First-principles data

| formula | symmetry | functional | remark | magnetic moment [μB/atom] |
|---|---|---|---|---|
| TeSeO4 | Cc | r2SCAN+rVV10 | - | 0.00 |
| LaAu4 | I4/mmm | r2SCAN+rVV10 | - | 0.00 |
| La4Ge4Br | I-4m2 | r2SCAN+rVV10 | the magnetic order is undecided | 0.14 |
| LaPdSn | P63/mmc | DFT (r2SCAN) | - | 0.17 |
| Ba15SrTi16O48 | Cm | r2SCAN+rVV10 | - | 0.00 |
| Na2HgSiS4 | I-4 | r2SCAN+rVV10 | - | 0.00 |
| K4B10O15(OH)4 | C2/c | DFT (r2SCAN) | - | 0.00 |
| CsAc(CO3)2 | R-3m | DFT (r2SCAN) | - | 0.00 |
| CsHgP | Cmcm | r2SCAN+rVV10 | - | 0.00 |
| KBr | Pm-3m | r2SCAN+rVV10 | - | 0.00 |
| Pb2WO5 | C2/m | DFT (r2SCAN) | - | 0.00 |
| Te2S | C2 | DFT (r2SCAN) | - | 0.00 |
| KNbS3 | Cmc21 | DFT (r2SCAN) | - | 0.00 |
| NaAg2CoF6 | Fm-3m | r2SCAN+U | - | 0.00 |
| GeO2 | P-3m1 | r2SCAN+rVV10 | - | 0.00 |
| Ba2TiSi2O8 | P4bm | DFT (r2SCAN) | - | 0.00 |
| K3SbTe3 | P213 | r2SCAN+rVV10 | - | 0.00 |
| K2UZrO6 | Fm-3m | DFT (LDA) | - | 0.00 |
| LiAlSiSe4 | I222 | r2SCAN+rVV10 | - | 0.00 |
| Ca4LaN3 | R-3m | DFT (r2SCAN) | - | 0.00 |
| Li3CoN2 | Immm | DFT (r2SCAN) | - | 0.00 |
| cubic EuNbO3 | - | DFT (r2SCAN) | the magnetic order is undecided | 1.39 |
| LiPdCuAs | F-43m | DFT (r2SCAN) | - | 0.00 |
| Li2PbGeO4 | I-42m | DFT (r2SCAN) | - | 0.00 |
| Lu2Fe2Ga | Immm | DFT (r2SCAN) | - | 0.00 |
| GdIrSnH2 | P63/mmc | DFT (r2SCAN) | the magnetic order is undecided | 1.47 |
| Ge2ICl3 | Cm | DFT (r2SCAN) | - | 0.00 |
| NbWHSe4 | P-6m2 | optB86b-vdW | - | 0.00 |
| ThRhAu | P4/nmm | DFT-PBE | - | 0.00 |
| Sr2I3Br | P21 | r2SCAN+rVV10 | - | 0.00 |
| Li3Mo2Al5 | P4/mmm | DFT-PBE | - | 0.00 |
| LiHfSe2 | R-3m | r2SCAN+rVV10 | - | 0.00 |